Simulation summary

* Si (space group Fd-3m, no. 227), substitutional Cd on the Si site at a perfect screw dislocation, Burgers vector 1/2⟨110⟩, line along ⟨110⟩, core structure: glide set, reconstructed with a double period, one defect per 15.4 Å of line: DFT-r2SCAN nearest-neighbor distance of Cd at the dislocation core, charge state 0 2.55 Å, Loewdin partial charge of the cadmium atom at the dislocation core, for overall defect charge 0 1.25 e, distance of the lowest-energy site from the dislocation core centre, charge state 0 2.8 Å, percentage excess in Voronoi volume, in the pristine core, at its preferred site in charge state 0 4.8 %